## zirconium titanium nitride (Zr₂Ti₃N₅) (space group C2/m, no. 12), neutral Ti antisite on the Zr site, 30-atom cell, from the pure elements
r2SCAN+rVV10 results
remark: doubtful: it includes the strain energy of another functional's geometry
formation enthalpy: 0.05 eV

## magnesium cadmium zinc selenide (MgCdZn₃Se₅) (space group Imm2, no. 44), neutral Cd antisite on the Zn site (site 2 of 3), 30-atom cell, from the pure elements
DFT-r2SCAN results
formation enthalpy: 0.22 eV

## Chevrel-phase Mo₆S₈Sn, neutral H in an interstitial position, 30-atom cell, from the pure elements
DFT-PBE results
formation enthalpy: 0.50 eV

## ruthenium iridium oxide (RuIr₃O₈) (space group Cmmm, no. 65), neutral vacant O site (site 1 of 3), 24-atom cell, from the pure elements
DFT-PBE results
formation enthalpy: 3.25 eV

## titanium chromium nitride (Ti₃CrN₄) (space group P4/mmm, no. 123), neutral vacant Cr site, 32-atom cell, from the pure elements
DFT-PBEsol results
formation enthalpy: 0.68 eV

## AsNb₃P₃Ta (space group Pmm2, no. 25), neutral vacant Nb site (next to 6 P), 32-atom cell, from the pure elements
DFT-PBEsol results
formation enthalpy: 4.91 eV

## lanthanum yttrium oxide (La₅YO₉) (space group Cm, no. 8), neutral vacant O site (site 4 of 9), 45-atom cell, from the pure elements
DFT-PBE results
remark: doubtful: it includes the strain energy of another functional's geometry
formation enthalpy: 6.43 eV

## In2BP2As (space group I-4m2), neutral As-on-B antisite, 30-atom cell, from the pure elements
DFT-r2SCAN results
formation enthalpy: -0.90 eV

## GeO₈SiZr₂ (space group Cmm2, no. 35), neutral vacant Zr site (site 2 of 2), 24-atom cell, from the pure elements
MACE-MPA-0+D3(BJ) (machine-learned potential) results
formation enthalpy: 14.48 eV

## Fe₃Ni₂ intermetallic (space group C2/m, no. 12), neutral vacant Ni site, 30-atom cell, Ni-rich
DFT-PBE results
formation enthalpy: 1.83 eV

## PtTe2 (space group P-3m1), neutral Pt vacancy, 27-atom cell, Te-rich
MACE-MPA-0 (machine-learned potential) results
remark: doubtful: it includes the strain energy of another functional's geometry
formation enthalpy: 0.22 eV

## MnS (space group Fm-3m), neutral Mn vacancy, 32-atom cell, S-rich
PET-OMat-S (machine-learned potential) results
formation enthalpy: -1.13 eV

## zincblende beryllium selenide (space group F4̄3m, no. 216), neutral Se self-interstitial, 54-atom cell, Se-rich
DFT-r2SCAN results
remark: doubtful: it includes the strain energy of another functional's geometry
formation enthalpy: 5.00 eV

## Mg2CdZnO4 (space group P3m1), neutral Cd vacancy, 32-atom cell, from the pure elements
MS2 results
remark: doubtful: it includes the strain energy of another functional's geometry
formation enthalpy: 4.42 eV

## tungsten molybdenum nitride (WMoN₂) (space group P6₃/mmc, no. 194), neutral vacant Mo site, 32-atom cell, from the pure elements
PET-OMat-S (machine-learned potential) results
formation enthalpy: -0.34 eV

## O3-lithium cobalt dioxide, neutral Li self-interstitial, 28-atom cell, from the pure elements
vdW-DF-C09 results
remark: doubtful: it includes the strain energy of another functional's geometry
formation enthalpy: 1.34 eV